Crystal; Space group; Case; Method; Remark; Local moment on the Ta atom (charge +1, in its PAW sphere) [μB]
ordered Mg0.125Zn0.875Se; F-43m; Ta at an interstitial site (Ta(i)), alloy with an ordered atomic arrangement; r²SCAN; "the spin is unsure; a lower state may be missing"; 1.22